Simulation summary

orthorhombic titanium molybdenum selenide (TiMoSe4) (Cmm2) / PBEsol+DMFT / largest lasting moment of a d shell in the paramagnet: 0.320 μB / largest instantaneous moment of a d shell: 1.797 μB / mass enhancement of the quasiparticles: 1.188
tetragonal Ba-Co-Sn compound BaCoSn3 (I4mm), [110], [001] shear strain component = +3.6% / PBEsol+DMFT / largest lasting moment of a d shell in the paramagnet: 0.209 μB / largest instantaneous moment of a d shell: 1.383 μB / mass enhancement of the quasiparticles: 1.296
trigonal Mn3STe2 (P3m1), at the lattice parameters of Zn3STe2 / PBEsol+DMFT / largest lasting moment of a d shell in the paramagnet: 4.314 μB / largest instantaneous moment of a d shell: 4.373 μB
FeCoPtMn5 (Pmm2), on the lattice of FeCoPtNi5 / PBEsol+DMFT / largest lasting moment of a d shell in the paramagnet: 1.989 μB / largest instantaneous moment of a d shell: 2.733 μB / mass enhancement of the quasiparticles: 2.772
monoclinic VHf2SSe5 (Cm) / PBEsol+DMFT / largest lasting moment of a d shell in the paramagnet: 1.156 μB / largest instantaneous moment of a d shell: 2.029 μB / mass enhancement of the quasiparticles: 1.888
cubic yttrium titanium chloride (YTiCl6) (Fm-3m) / PBEsol+DMFT / largest lasting moment of a d shell in the paramagnet: 0.983 μB / largest instantaneous moment of a d shell: 1.383 μB
tetragonal Ni-Pt-Cu-Al compound NiPtCuAl5 (P4mm) / PBEsol+DMFT / largest lasting moment of a d shell in the paramagnet: 0.030 μB / largest instantaneous moment of a d shell: 0.903 μB / mass enhancement of the quasiparticles: 1.026
tetragonal Mg-Mn-Cu-Al compound MgMnCu4Al2 (P4/mmm) / PBEsol+DMFT (remark: not the ground state) / largest lasting moment of a d shell in the paramagnet: 3.354 μB / largest instantaneous moment of a d shell: 3.526 μB
orthorhombic MnCoSi, biaxial ε∥ = +3%, (001) plane / PBEsol+DMFT / largest lasting moment of a d shell in the paramagnet: 2.853 μB / largest instantaneous moment of a d shell: 3.174 μB
hexagonal tantalum iron antimonide (TaFeSb) (P6_3mc), at the lattice parameters of ZrFeSb / PBEsol+DMFT / largest lasting moment of a d shell in the paramagnet: 0.149 μB / largest instantaneous moment of a d shell: 1.745 μB
cubic Co-Cu-In compound CoCu4In (F-43m), +1.6% biaxial strain parallel to (001), zero out-of-plane strain / PBEsol+DMFT (remark: doubtful: the result may have an error that comes from the set-up or the analysis) / largest lasting moment of a d shell in the paramagnet: 1.512 μB / largest instantaneous moment of a d shell: 1.810 μB / mass enhancement of the quasiparticles: 4.318
tetragonal W-Ta-Ni compound W2Ta3Ni (P4/mmm), [001], [100] shear strain component = +6.75% / PBEsol+DMFT / largest lasting moment of a d shell in the paramagnet: 0.085 μB / largest instantaneous moment of a d shell: 1.080 μB / mass enhancement of the quasiparticles: 1.073